Calculated properties

Compound	Symmetry	Theory	Computed band gap [eV]
corundum-type Ta2Mg4O9	P-3c1	GW (G₀W₀@r²SCAN)	6.94